Calculated properties

According to PBE+U, B2 K3 O6 V1 (Pnnm, #58) has a total magnetic moment per atom of 0.17 Bohr magnetons per atom.